Crystal	Case	Theory	Remark	Result
gaseous SH	name: sulfanyl radical	ωB97M-V//ωB97X-D3(BJ)	-	S 3p component of the MO hosting the attached electron after geometry relaxation of the anion 98 %; √⟨r²⟩ of the excess-electron orbital at the anion's equilibrium structure 1.4 Å
gaseous SO(OH)	name: hydroxooxosulfur	ωB97M-V//ωB97X-D3(BJ)	-	S 3p component of the MO hosting the attached electron after geometry relaxation of the anion 52 %; O 2p component of the MO hosting the attached electron after geometry relaxation of the anion 43 %; fraction of the excess-electron orbital not spanned by the occupied free-atom shells at the anion equilibrium geometry 5 %; √⟨r²⟩ of the excess-electron orbital at the anion's equilibrium structure 1.5 Å
gaseous CoS2	name: cobalt disulfide	ωB97M-V//ωB97X-D3(BJ)	a ground state's spin is unsure	S 3p component of the MO hosting the attached electron after geometry relaxation of the anion 95 %; fraction of the excess-electron orbital not spanned by the occupied free-atom shells at the anion equilibrium geometry 5 %; √⟨r²⟩ of the excess-electron orbital at the anion's equilibrium structure 2.3 Å
gaseous NS	name: nitrogen monosulfide	ωB97M-V//ωB97X-D3(BJ)	-	S 3p component of the MO hosting the attached electron after geometry relaxation of the anion 48 %; N 2p component of the MO hosting the attached electron after geometry relaxation of the anion 48 %; fraction of the excess-electron orbital not spanned by the occupied free-atom shells at the anion equilibrium geometry 4 %; √⟨r²⟩ of the excess-electron orbital at the anion's equilibrium structure 1.6 Å
gaseous MoSCl	name: chlorosulfidomolybdenum	ωB97M-V//ωB97X-D3(BJ)	-	S 3p component of the MO hosting the attached electron after geometry relaxation of the anion 47 %; Mo 4d component of the MO hosting the attached electron after geometry relaxation of the anion 43 %; Cl 3p component of the MO hosting the attached electron after geometry relaxation of the anion 4 %; fraction of the excess-electron orbital not spanned by the occupied free-atom shells at the anion equilibrium geometry 6 %; √⟨r²⟩ of the excess-electron orbital at the anion's equilibrium structure 1.9 Å
gaseous SF2	name: sulfur difluoride	ωB97M-V//ωB97X-D3(BJ)	-	S 3p component of the MO hosting the attached electron after geometry relaxation of the anion 81 %; F 2p component of the MO hosting the attached electron after geometry relaxation of the anion 18 %; √⟨r²⟩ of the excess-electron orbital at the anion's equilibrium structure 1.4 Å
gaseous SH(OMe)	name: hydrido(methoxo)sulfur	ωB97M-V//ωB97X-D3(BJ)	-	S 3p component of the MO hosting the attached electron after geometry relaxation of the anion 85 %; O 2p component of the MO hosting the attached electron after geometry relaxation of the anion 10 %; √⟨r²⟩ of the excess-electron orbital at the anion's equilibrium structure 1.6 Å